compound, space group, case, theory, remark, C_Q(⁷³Ge) [MHz], net spin within the atom's Voronoi cell [electrons]
rutile GeO2, P42/mnm, "Ga on Ge's site next to Ga on Ge's site, charge 0, spin 1, about Cs symmetry, nucleus: Ge with 6 O at 1.82 to 1.93 Å, 1.93 Å from the atom with the most spin", PBEsol on HSE06 geometries, not a gapped ground state in this method, 17.4, -0.007